First-principles data

bare C54-TiSi2(001), recoil ejection of Si from the surface, kick 25° from the outward normal at a random open azimuth to the Si atom, which has 4 Si-Ti and 3 Si-Si bonds to the surface and is outermost, 1.57 nm² cell at 0 K by r2SCAN → mean Si-Ti bond length between it and the substrate before the kick 2.71 Å, ⟨d(Si-Si)⟩ to the surface before the kick 2.60 Å, Bader partial charge on the recoil silicon atom before it is kicked -0.56 e, average net atomic charge (Bader) per Si atom bonded to it before the recoil is applied -0.60 e, average net atomic charge (Bader) per Ti atom bonded to it before the recoil is applied 1.18 e